Simulation summary

When AgLaMgCa in P4mm, #99 is calculated with BEEF-vdW, the density of states within about 0.2 eV of the Fermi level is 0.909 states/eV per atom.